Task: estimate the MACE-MPA-0 (machine-learned potential) result for Ag₉AuGeIn [Pm, No. 6].
Answer: lowest optical phonon at the zone centre (negative if imaginary) 36.91 cm⁻¹

Task: estimate the r²SCAN result for NiAs-type STi (+2.25% biaxial strain in the (0001) plane, other dimensions held).
Answer: density of states within about 0.2 eV of the Fermi level 0.743 states/eV per atom, mean Fermi velocity 2.675 10⁵ m/s, energy relative to the unstrained cell 13.60 meV/atom and mean in-plane stress, positive in tension 5.999 GPa

Q: What does GLLB-SC give for SnGeBi4S8 [C2/m]?
A: The mean electron mass is 0.26 electron masses.

Task: estimate the LDA result for Cl₆K₂Sn [Fm3̄m, No. 225].
Answer: density 3.025 g/cm³, mean distance to the nearest neighbour 2.642 Å, lattice constant a 9.653 Å and mean distance from the Sn site to its 6 nearest neighbours 2.421 Å
Measurements on it find a density of 2.71 g/cm³ (cubic) and a = 9.99 Å (K2PtCl6 type (J1_1)).

Q: What does GGA-PBEsol give for wurtzite CdSe [P63mc] (-1% uniaxial strain along [0001])?
A: The energy relative to the unstrained cell is 0.567 meV/atom and the uniaxial stress, positive in tension is -0.585 GPa.

Q: What does GGA-PBE give for Al₃GaIn₂N₆ [Cm, No. 8] (remark: doubtful: it includes the strain energy of another functional's geometry)?
A: The energy of formation is -0.83 eV per atom.

Q: What does GGA-PBEsol give for HgPbS₂ [R3̄m, No. 166]?
A: The density is 8.562 g/cm³, the mean distance to the nearest neighbour is 2.803 Å, the lattice constant a is 4.047 Å, the lattice constant c is 19.35 Å and the mean distance from the Hg site to its 6 nearest neighbours is 2.764 Å.

Task: estimate the rigid-ion Morse (force field) result for Cu₂O₂Sr [I4₁/amd, No. 141] (-0.8% biaxial strain in the (001) plane) (remark: doubtful: it relaxed to a cell whose proportions differ from the given one's by over 8%).
Answer: energy relative to the unstrained cell 0.546 meV/atom and mean in-plane stress, positive in tension -0.818 GPa

Q: What does GGA-PBEsol give for LuSi2NbO8 [I-4m2] (+3.6% biaxial strain in the (100) plane)?
A: The energy relative to the unstrained cell is 40.57 meV/atom and the mean in-plane stress, positive in tension is 15.96 GPa.

Q: What does r²SCAN give for Fe3PtNi3 [R3m] (+2.4% biaxial strain in the (0001) plane)?
A: The density of states within about 0.2 eV of the Fermi level is 0.863 states/eV per atom, the spin polarisation near the Fermi level is -65.63 % and the largest spin moment on one atom is 3.095 μB.

Q: What does optB86b-vdW give for CTi [Fm3̄m, No. 225] (on the lattice of VC)?
A: The density of states within about 0.2 eV of the Fermi level is 0.136 states/eV per atom.

Q: What does r²SCAN give for TiGeSi2O8 [Imm2] (on the lattice of SnGeSi2O8)?
A: The mean electron mass is 1.51 electron masses.